Crystal	Case	Method	Mn–O(ligand) distance [Å]	Mn–OH distance [Å]	min. Mn–water bond length [Å]	Longest Mn–water bond distance [Å]
[Mn(HO2)(OH)(H2O)4](aq)	octahedral, sextet, ligand bound by 1 O, protonated at O; ligand, in any protonation state: peroxide	B3LYP-D4/C-PCM with no outer waters	2.121	2.019	2.289	2.362